Compound & System & Method & Remark & Closest Ti-Ni approach [Å] & Closest Ti-Al approach [Å] & Minimum Ti-Ti distance [Å] & Bader partial charge on the Ti solute [e] & Increase in normal expansion over the pure, solute-free grain boundary [Å] \\
\hline
Ni-site Ti in the Σ5 (210)/[001] symmetric tilt GB of NiAl with the CsCl structure & GB solute coverage = 5.45 atoms nm⁻² & DFT (r2SCAN) & the solute changed the boundary's structure & 2.54 & 2.71 & 2.86 & 1.00 & 0.60 \\